crystal, theory, remark, result
gas-phase reaction Ir(C5Me5)(CO)2 + NH3 → Ir(NH2)(CO)2 + C5Me5H, CCSD(T)//PBE0-D3(BJ), not checked against measurements, reaction enthalpy ΔHr at T = 298 K 167.8 kJ mol⁻¹
gas-phase reaction InH2(SH) → InH + H2S, PBE0-D3(BJ), not checked against measurements, "reaction enthalpy ΔHr at T = 298 K 101.3 kJ mol⁻¹; entropy of reaction, ΔS_rxn (T = 298 K, P = 1 bar) 123 J/(mol K)"
gas-phase protolysis CuCl + (CH3)3CNH2 → Cu((CH3)3CNH) + HCl, PBE0-D3(BJ)//ωB97X-D3(BJ), the same calculation in ωB97M-V missed its lab check on transition metals' reaction enthalpies, enthalpy change of the reaction at 298 K 135.5 kJ mol⁻¹
gas-phase reaction InCl3 + H2S → InCl2(SH) + HCl, PBE0-D3(BJ), not checked against measurements, "reaction enthalpy ΔHr at T = 298 K 12.9 kJ mol⁻¹; entropy of reaction, ΔS_rxn (T = 298 K, P = 1 bar) 6 J/(mol K)"